DFT results

Crystal; Space group; Functional; Result
MnLiNaCl₆; P312; r²SCAN+U shifted to the HSE06 gap; "refractive index at 589 nm (across c) 2.35; refractive index at 589 nm (along c) 2.20"
K2Pb2US6; C2/m; r²SCAN+rVV10; computed band gap 1.1 eV
Sn₄CuV; P4/mcc; r2SCAN meta-GGA; states at Fermi level with spin-orbit coupling 0.52 per eV per atom
Ti6ZnTe2; P-62m; r2SCAN meta-GGA; "width of hyperbolic range 0.00 eV; mean interband ε2 from 800 to 2500 nm 44"